Mo$_3$Al$_2$Si$_4$ (space group C2) was studied in r²SCAN, where its phonon contribution to the resistivity at T = 300 K along the best-conducting axis equals 32.32 μΩ-cm.